We ran DFT (LDA) on ordered SnZnSe0.5Te1.5 [P3m1] (remark: doubtful: it includes the strain energy of another functional's geometry) and found that its E_f is -0.13 eV per atom.